Calculated properties

the tetragonal Ti$_4$Ru$_5$Ga(110) surface (P4/mmm) (8.6 Å thick layer) was studied in r2SCAN meta-GGA, where its E$_{surf}$ equals 2.7 J m⁻².
Within OFR2, the tetragonal TlIO$_4$(001) surface (I4$_1$/a) (12.6 Å thick layer) is found to have an ionization potential of 7.4 eV.
the monoclinic Fe$_4$Pt$_3$Pd$_2$(001) surface (C2/m) (15.3 Å thick layer) was studied in DFT (PBEsol), where its N(E) within ~0.2 eV of E$_F$ equals 0.863 states/eV per atom, its degree of spin polarisation around E$_F$ equals -58.06 % and its largest local magnetic moment (spin contribution) equals 3.175 Bohr magnetons.
Within SevenNet-0+D3(BJ) (machine-learned potential), orthorhombic YSc$_6$N$_7$ (Immm) is found to have a compression modulus of 197 GPa.
Within r2SCAN meta-GGA, Te substituting for P (4-fold site) in MgP4 (P-1) (1 in 24) is found to have a lattice parameter a of 5.119 Å, a unit-cell edge length b of 5.214 Å, a unit-cell parameter c of 7.601 Å, a mean distance between the dopant and its 2 nearest neighbours of 2.554 Å and a relative variation of the volume per atom of 1.709 %.
rhombohedral Sc$_2$IrNi$_3$ (R$\bar{3}$m) was studied in HSE06 hybrid DFT, where its N(E) within ~0.4 eV of E$_F$ equals 0.595 states/eV per atom.
Within DFT (PBEsol), the tetragonal DyCu2Si2 (100) surface (I4/mmm, tetragonal) (3.9 Å thick film) is found to have a magnetic moment of 0.9 Bohr magnetons per atom.
Within HSE06 hybrid DFT, Zr7TaC4 (P3m1) is found to have a heat of formation of -0.7 eV atom⁻¹.
Within DFT (PBEsol), the tetragonal Pt$_4$Cu$_3$Sn(100) surface (I4/mmm) (8.0 Å thick layer) is found to have an E$_{surf}$ of 1.9 J m⁻².
Within DFT (PBEsol), the (110) surface of VMn2Co (Fm-3m) (8.0 Å film) (remark: doubtful) is found to have a magnetic moment of 1.2 Bohr magnetons per atom.
Within r2SCAN meta-GGA, tetragonal La$_2$Sc$_2$Ge$_2$N (I4/mmm) is found to have a lattice parameter a of 4.407 Å, a unit-cell parameter c of 15.99 Å, a density ρ of 5.637 g/cm^3, a mean nearest-neighbour distance of 2.557 Å and an avg. distance from N to its 4 NNs of 2.203 Å.
Within PBE0, a bismuth-on-selenium substitution ($\mathrm{Bi_{Se}}$) (site 2 of 2) in trigonal ordered SnS$_{1.5}$Se$_{0.5}$ (P3m1) (Bi doping level: 25%) (remark: doubtful) is found to have a total magnetic moment per cell of 0.000 Bohr magnetons and a largest local magnetic moment (spin contribution) of 0.000 Bohr magnetons.